Calculated properties

Formula & Case & Method & Remark & Result \\
\hline
clean (111) surface of aluminum & Cl atom (bonded to Si, and to Al of the surface; one of 2 alike) of intact adsorbed SiH2Cl2, adsorption density 0.91 nm⁻² & r2SCAN+rVV10 & partly dissociated, with a bond stretched by over 18%; at best metastable, as a reacted form is lower & bond length Cl-Si 2.45 Å; bond length Cl-Al (to the surface) 2.34 Å; height above the adsorbate-free surface's top heavy atom 2.6 Å \\
silicon (100) surface (2×1) whose dimers each carry one hydrogen atom and one NH$_2$ group, with all the groups on the same side of the row & Cl atom (bonded to Si of the surface) of reacted Cl2 (split into Cl (on Si) and Cl (with no bond to the surface)), adsorption density 0.85 nm⁻² & r2SCAN+rVV10 & other products may be lower & bond length Cl-Si (to the surface) 2.12 Å; height above the adsorbate-free surface's top heavy atom 0.2 Å \\
clean (0001) surface of cobalt & Cl atom (bonded to Si, and to Co of the surface) of intact adsorbed SiMe3Cl, adsorption density 1.19 nm⁻² & r2SCAN+rVV10 & at best metastable, as a reacted form is lower & bond length Cl-Si 2.13 Å; bond length Cl-Co (to the surface) 2.54 Å; height above the adsorbate-free surface's top heavy atom 2.6 Å \\
pristine (0001) facet of β-phase Si$_3$N$_4$ & Cl atom (bonded to Si of the surface) of the adsorbed product of the step HfCl4 → HfCl3* + Cl*, adsorption density 0.67 nm⁻² & r2SCAN+rVV10 & the surface is metastable, as it has a lower form; the product may have lower forms & bond length Cl-Si (to the surface) 2.06 Å; height above the adsorbate-free surface's top heavy atom 1.5 Å \\
low-cristobalite SiO$_2$ (101) facet terminated by single silanols at 4.9/nm² & Cl atom (in Cl2H2NSi; bonded to Si; one of 2 alike) of the adsorbed product of the step O-SiCl3* + NH3 → O-SiCl2(NH2)* + HCl (earlier: SiCl4 binds at O-H and loses Cl as HCl), adsorption density 0.61 nm⁻² & r2SCAN+rVV10 & the product may have lower forms & bond length Cl-Si 2.04 Å; height above the adsorbate-free surface's top heavy atom 1.9 Å \\
bare monoclinic ZrO2(-111) & Cl atom (in Cl4Si2; bonded to Si, and to Zr of the surface) of reacted Si2Cl6 (split into Cl4Si2 (on O and Zr) and 2 × Cl (on Zr)), coverage 0.75 per nm² & r2SCAN+rVV10 & other products may be lower & bond length Cl-Si 2.05 Å; bond length Cl-Zr (to the surface) 3.14 Å; height above the adsorbate-free surface's top heavy atom 1.9 Å \\
non-crystalline Al$_2$O$_3$ carrying 7.2 OH per nm² of surface & Cl atom (bonded to Si; accepting an H bond from O; one of 2 alike) of intact adsorbed Si(nPr)Cl3, adsorption density 0.90 nm⁻² & r2SCAN+rVV10 & one small patch, and a learned potential made the glass; the surface is metastable, as it has a lower form; at best metastable, as a reacted form is lower; a bond of the surface opens & bond length Cl-Si 2.37 Å; hydrogen-bond length from H to its acceptor (accepted from O) 2.21 Å; height above the adsorbate-free surface's top heavy atom -0.9 Å \\
O-covered Ir(111) (0.25 ML, fcc sites, 2×2) & Cl atom (in CH3Cl2Si; bonded to Si, and to Ir of the surface) of reacted SiMeCl3 (split into CH3Cl2Si (on Ir and O) and Cl (on Ir)), adsorption density 0.98 nm⁻² & r2SCAN+rVV10 & other products may be lower & bond length Cl-Si 2.16 Å; bond length Cl-Ir (to the surface) 2.48 Å; height above the adsorbate-free surface's top heavy atom 1.3 Å \\
pristine AlN(10$\bar{1}$0) & Cl atom (in ClH2Si; bonded to Si, and to Al of the surface) of reacted SiH2Cl2 (split into ClH2Si (on Al and N) and Cl (on Al)), adsorption density 1.08 nm⁻² & r2SCAN+rVV10 & other products may be lower & bond length Cl-Si 2.29 Å; bond length Cl-Al (to the surface) 2.28 Å; height above the adsorbate-free surface's top heavy atom 2.1 Å \\
NiSi(010) (clean surface, Pnma indexing, b = shortest axis) & Cl atom (bonded to Si; one of 5 alike) of intact adsorbed Si2Cl6, adsorption density 0.89 nm⁻² & r2SCAN+rVV10 & the thin slab distorts; the surface is metastable, as it has a lower form; at best metastable, as a reacted form is lower & bond length Cl-Si 2.03 Å; height above the adsorbate-free surface's top heavy atom 5.5 Å \\
bare NiAl(110) & Cl atom (in Cl3Si; bonded to Si; one of 2 alike) of reacted SiCl4 (split into Cl3Si (on Al and Ni) and Cl (on Al and Ni)), coverage 1.08 per nm² & r2SCAN+rVV10 & other products may be lower & bond length Cl-Si 2.07 Å; height above the adsorbate-free surface's top heavy atom 3.3 Å \\
bare non-crystalline InGaZnO$_4$ & Cl atom (bonded to Si) of intact adsorbed SiH2Cl2, adsorption density 0.86 nm⁻² & r2SCAN+rVV10 & one small patch, and a learned potential made the glass; at best metastable, as a reacted form is lower & bond length Cl-Si 2.06 Å; height above the adsorbate-free surface's top heavy atom 0.9 Å \\
Mo(110) with half a monolayer of O adsorbed at three-fold hollows in a (2×1) pattern & Cl atom (in Cl2HSi; bonded to Si; one of 2 alike) of reacted SiHCl3 (split into Cl2HSi (on O) and Cl (on Mo)), adsorption density 0.89 nm⁻² & r2SCAN+rVV10 & other products may be lower & bond length Cl-Si 2.03 Å; height above the adsorbate-free surface's top heavy atom 2.7 Å \\
bare MgO(100) & Cl atom (bonded to Si, and to Mg of the surface) of intact adsorbed SiMe3Cl, coverage 0.71 per nm² & r2SCAN+rVV10 & at best metastable, as a reacted form is lower & bond length Cl-Si 2.10 Å; bond length Cl-Mg (to the surface) 2.82 Å; height above the adsorbate-free surface's top heavy atom 2.8 Å \\
clean (111) surface of rhodium & Cl atom (in Cl2Si; bonded to Si, and to Rh of the surface; one of 2 alike) of reacted Si2Cl6 (split into 2 × Cl2Si (on Rh) and 2 × Cl (on Rh)), adsorption density 1.01 nm⁻² & r2SCAN+rVV10 & other products may be lower & bond length Cl-Si 2.15 Å; bond length Cl-Rh (to the surface) 2.58 Å; height above the adsorbate-free surface's top heavy atom 2.6 Å \\
0.25 ML O(hcp)/Ru(0001)-(2×2) & Cl atom (bonded to Si, and to Ru of the surface) of intact adsorbed SiMe2Cl2, adsorption density 0.99 nm⁻² & r2SCAN+rVV10 & at best metastable, as a reacted form is lower & bond length Cl-Si 2.13 Å; bond length Cl-Ru (to the surface) 2.56 Å; height above the adsorbate-free surface's top heavy atom 1.4 Å \\